First-principles data

compound	space group	functional	energy of mixing ΔE<sub>mix</sub> (reference states: BaSrSi and BaSrGe, both in space group F-43m) [meV/atom]
Ba<sub>4</sub>Sr<sub>4</sub>Si<sub>3</sub>Ge	P-43m	PBEsol	0.050